Simulation summary

- the reaction Zn(dmap)* → Zn* + dmap* on Cu(111), dmap: 1-dimethylamino-2-propoxide: RPBE//rev-vdW-DF2 activation barrier from the adsorbed reactant 0.97 eV
- reaction CH₃F* → CH₃* + F* on Ru/Si-terminated CsCl-type RuSi(110): RPBE//rev-vdW-DF2 (remark: the reactant is unbound in this method, so this means little) activation barrier from the adsorbed reactant 1.10 eV
- the reaction SiFCH3* → SiCH3* + F* on Ir(111): RPBE//rev-vdW-DF2 activation barrier from the adsorbed reactant 1.13 eV
- cleavage of hydrogen from surface-bound CHCHNH₂, with CHCHNH and H both staying adsorbed, on NiSi₂(111) terminated by silicon: RPBE//rev-vdW-DF2 activation barrier from the adsorbed reactant 0.92 eV
- the reaction Al(CH3CH(CH2)CH3)3F* → Al(CH3CH(CH2)CH3)2F* + CH3CH(CH2)CH3* on Al/Ir-terminated IrAl(110): rev-vdW-DF2 (remark: this method missed its lab check; a bond is so stretched that an adsorbate may be little more than its pieces; the barrier may be far too high, as the path may not begin at the reactant's lowest pose; the path may not begin at the reactant's pose) activation barrier from the adsorbed reactant 0.76 eV
- reaction Ru(EtCp)(dmpd)* → Ru(EtCp)* + dmpd* on Ru(0001) precovered with 10.1 H per nm², 1.59 nm² cell, dmpd: 2,4-dimethylpentadienyl: r2SCAN+rVV10//rev-vdW-DF2 (remark: the same calculation in rev-vdW-DF2 missed its lab check on clean surfaces' barriers; the search may have missed a lower arrangement of the layer; only an estimate, as no saddle converged; further bonds break past the saddle) activation barrier from the adsorbed reactant 0.63 eV
- decomposition of chemisorbed or physisorbed AlH(CH₂CHCH₂) to surface-bound Al(CH₂CHCH₂) and H on Al/Ni-terminated NiAl(110): r2SCAN+rVV10//rev-vdW-DF2 (remark: the same calculation in rev-vdW-DF2 missed its lab check) activation barrier from the adsorbed reactant 0.10 eV
- the reaction cyclo[C(CH2CH3)(O)CHCHCHCHCH]* → CH3CH2C(O)CHCHCHCHCH* on Mo(110): r2SCAN+rVV10//rev-vdW-DF2 (remark: the same calculation in rev-vdW-DF2 missed its lab check) activation barrier from the adsorbed reactant 0.43 eV